DFT results

At the DFT (r2SCAN) level, the Zr-Co compound Zr5Co (space group P4/mmm) shows a unit cell dimension a of 3.223 angstrom, a lattice parameter c of 11.95 angstrom, a mass density of 6.890 g/cm^3, an average nearest-neighbor distance of 2.961 angstrom, a minimum distance from Zr to its nearest neighbors of 2.755 angstrom and a longest Zr–X distance (X = first-shell neighbor) of 3.223 angstrom.